Compound  Symmetry  Method  Calculated excess of the least direct gap over the band gap, by the optimally tuned hybrid [eV]
ordered Sr$_{0.2}$Ca$_{0.8}$O  R$\bar{3}$m  an optimally tuned hybrid (PBE-based, with a spin-orbit correction)  0.36
cubic SrHfO$_3$  Pm$\bar{3}$m  an optimally tuned hybrid (PBE-based, with a spin-orbit correction)  0.18
Ruddlesden-Popper Ba$_2$SnO$_4$  I4/mmm  an optimally tuned hybrid (PBE-based, with a spin-orbit correction)  0.32
LuTeBr  Pmmn  an optimally tuned hybrid (PBE-based, with a spin-orbit correction)  0.12
Na$_3$MoO$_4$Br  P4/nmm  an optimally tuned hybrid (PBE-based, with a spin-orbit correction)  0.22
rhombohedral CsGeCl$_3$  -  an optimally tuned hybrid (PBE-based, with a spin-orbit correction)  0.00
NaLaBe$_4$N$_4$  I422  an optimally tuned hybrid (PBE-based, with a spin-orbit correction)  0.07
BaYCuTe3  Cmcm  an optimally tuned hybrid (PBE-based, with a spin-orbit correction)  0.41
CsCl-type CsBr  Pm$\bar{3}$m  an optimally tuned hybrid (PBE-based, with a spin-orbit correction)  0.00
KLaTe$_2$  R$\bar{3}$m  an optimally tuned hybrid (PBE-based, with a spin-orbit correction)  0.71